Simulation summary

amorphous In-Ga-Zn oxide (In:Ga:Zn = 3:1:2), In atom (bonded to 5 O; 3.73 Å from the defect) at an O vacancy (charge +2; the missing O was bonded to 3 In and 1 Ga; nearest metals Ga at 2.2 Å, In at 2.3 Å, In at 2.4 Å, In at 2.5 Å and Zn at 3.2 Å)
functional: LAK on r2SCAN geometries
remark: such values missed their lab check, which had only other elements; a learned potential made the glass
¹¹⁵In nuclear quadrupole coupling constant (C_Q): 216 MHz

low-density a-InGaZnO4 (ρ = 5.53 g/cm³), In atom (bonded to 5 O and 1 H; to 6 O without the defect; 2.24 Å from the defect) at an O vacancy holding one H (charge +1; as H on metal; the missing O was bonded to 2 In, 1 Ga and 1 Zn; nearest metals Ga at 1.8 Å, In at 2.2 Å, In at 2.6 Å, Zn at 3.6 Å and Zn at 3.7 Å)
functional: r2SCAN
remark: such values missed their lab check, which had only other elements; a learned potential made the glass; includes a lasting rearrangement of the glass
¹¹⁵In nuclear quadrupole coupling constant (C_Q): 102 MHz
quadrupolar asymmetry: 0.84

In-Ga-Zn oxide (amorphous, 2:1:1 metal atomic ratio), In atom (bonded to 5 O at 2.03 to 2.47 Å), pristine, quenched model 1
functional: HSE06 on r2SCAN geometries
remark: such values missed their lab check, which had only other elements; a learned potential made the glass
¹¹⁵In nuclear quadrupole coupling constant (C_Q): -335 MHz

In-Ga-Zn oxide (amorphous, 4:2:3 metal atomic ratio), In atom (with a share of the trapped electrons; neighbours O at 2.20, 2.21, 2.33, 2.37 and 2.39 Å; nearest metal In at 3.18 Å; 2.86 Å from the defect) at interstitial H (charge -1; as a hydroxyl; nearest metals Zn at 2.5 Å, In at 2.7 Å, In at 2.7 Å, In at 2.9 Å and Ga at 3.1 Å)
functional: r2SCAN
remark: such values missed their lab check, which had only other elements; a learned potential made the glass; it may ionize in a larger cell; metals trap two of the electrons, and in HSE06 such forms are almost never as stable as charge +1; the sign means little, as η is near 1
¹¹⁵In nuclear quadrupole coupling constant (C_Q): 74 MHz
quadrupolar asymmetry: 0.94

amorphous In-Ga-Zn oxide (In:Ga:Zn = 2:1:2), In atom (bonded to 4 O and 1 H; to 5 O without the defect; 2.10 Å from the defect) at an O vacancy holding one H (charge +1; as H on metal; the missing O was bonded to 3 In; nearest metals In at 2.1 Å, In at 2.1 Å, In at 2.6 Å, In at 3.3 Å and Zn at 3.5 Å)
functional: r2SCAN
remark: such values missed their lab check, which had only other elements; a learned potential made the glass; the sign means little, as η is near 1
¹¹⁵In nuclear quadrupole coupling constant (C_Q): 110 MHz
quadrupolar asymmetry: 0.94